Calculated properties

Q: What does HSE06+D3 give for an atomically thin sheet of strontium bismuth oxide (SrBi2O4) [R-3m] (2 layers)?
A: The mean electron effective mass is 1.20 m_e.